First-principles data

Calculations on monoclinic Hf6ZrTiN8 (space group Cm) with optB88-vdW (remark: doubtful: it includes the strain energy of another functional's geometry) yield a mixing enthalpy with respect to Imm2 Hf3ZrN4 and Imm2 Hf3TiN4 of 2.898 meV per atom.